Simulation summary

CsMn4As3 (P4/mmm)
functional: r²SCAN
formation energy: -0.59 eV/atom

YBiOSe2 (P-3m1)
functional: r2SCAN+rVV10
crystallographic density Dx: 6.79 g/cm³
decomposition energy ΔEd (compound minus competing phases): 46 meV per atom
energy of cohesion: 4.94 eV/atom

Ta5Zn18 (P4/mmm), no spin
functional: r²SCAN
formation energy: 0.02 eV/atom

BaSiF6 (R-3, #148)
functional: DD-r2SCANH with spin-orbit coupling
excess of the smallest direct bandgap over the fundamental bandgap at the DD-r2SCANH level: 0.00 eV

CsCuMnF5 (Imma, #74)
functional: r2SCAN+U
max. atomic moment: 4.18 μB
saturation magnetization: 0.36 T
FM stabilisation energy against the most favourable competing order: -78 meV per magnetic atom

MnNb3O6 (C2/m, #12)
functional: r2SCAN+U
crystallographic density Dx: 6.03 g/cm³

MnCN2 (Pnma, #62)
functional: r2SCAN+rVV10
max. atomic moment: 4.17 μB
saturation magnetization: 0.00 T
FM stabilisation energy against the most favourable competing order: -67 meV per magnetic atom

Mg3N2 (R-3c)
functional: r²SCAN
magnetization M: 0.00 μB per atom

double perovskite Sr2CaIrO6
functional: a study of an altermagnet's splitting in HSE06 (with r2SCAN's k-mesh correction)
remark: from a coarse k-mesh
average altermagnetic splitting ⟨ΔE⟩ from HSE06: 0.015 eV

SrTh2O4(O2) (P6_3/mmc, #194)
functional: r²SCAN
calculated min. direct gap: 3.98 eV

CeOF2 (P2_1/c, #14), spin polarisation off
functional: r²SCAN
formation energy: -3.89 eV/atom

KCuMn3Se4 (Cmme, #67)
functional: r²SCAN
max. atomic moment: 4.07 μB
saturation magnetization: 0.00 T
FM stabilisation energy against the most favourable competing order: -350 meV per magnetic atom

Hg5Al2I2Cl6 (P-1, #2)
functional: r2SCAN+D4
crystallographic density Dx: 5.37 g/cm³
decomposition energy ΔEd (compound minus competing phases): 40 meV per atom

CoF3 (C2/c, #15), element: Co
functional: r2SCAN+U+V (U and V by linear response)
fundamental gap from Hubbard-corrected r2SCAN (r2SCAN+U+V): 4.22 eV

CoMoBr6 (P1, #1)
functional: r2SCAN+U+rVV10
volume per atom: 28.1 Å³ per atom

CrAsO3 (R-3)
functional: r2SCAN+U
crystallographic density Dx: 4.24 g/cm³
decomposition energy ΔEd (compound minus competing phases): -9 meV per atom

V3NiSb4 (Cmcm, #63)
functional: r²SCAN
stabilization energy of the best altermagnetic state over the best non-altermagnetic state: 164.1 meV per magnetic atom
mean altermagnetic spin-splitting energy ⟨ΔE⟩: 0.032 eV
largest altermagnetic band splitting: 0.43 eV
transport spin polarization for the optimal current direction: 8 %

IrSbP (P2_13, #198)
functional: r²SCAN
volume per atom: 18.5 Å³ per atom

Co2MnFe2HfO8 (C2/m, #12)
functional: r2SCAN+U
formation energy: -2.04 eV/atom

pyrite-type MgSe2
functional: r²SCAN
crystallographic density Dx: 4.46 g/cm³
decomposition energy ΔEd (compound minus competing phases): -12 meV per atom
energy of cohesion: 3.25 eV/atom

Ca2Fe3O8 (P-1, #2)
functional: r²SCAN
volume per atom: 11.9 Å³ per atom

Mn3Co3B2 (Pmmm, #47)
functional: r²SCAN
magnetization M: 1.72 μB per atom

BaCaSn (I4/mmm, #139)
functional: r²SCAN
magnetization M: 0.00 μB per atom

CrNbVO6 (P42nm)
functional: r²SCAN
max. atomic moment: 2.34 μB
saturation magnetization: 0.50 T
FM stabilisation energy against the most favourable competing order: 13 meV per magnetic atom